| Compound | Symmetry | Method | Result |
|---|---|---|---|
| Al₇PtSr₂ | P4̄m2, No. 115 | r²SCAN | Im ε_inter at ħω = 3 eV 15; Im ε_inter at ħω = 5 eV 4.7 |
| GeMg₂Rh₄Ti | P4/mmm, No. 123 | r²SCAN | CIELAB lightness L* 77; redness (a*) -1; b* 0.00; CIELAB chroma C* 1 |